Substitutional strontium on the actinium site in AcScO₃ (space group No. 74) (1 in 8) was studied in LDA (remark: doubtful: the moment doesn't fit the electron count, so bands are partly filled on this k-mesh), where its cell spin magnetic moment equals 0.762 Bohr magnetons and its largest local spin magnetic moment μ_spin equals 0.046 Bohr magnetons.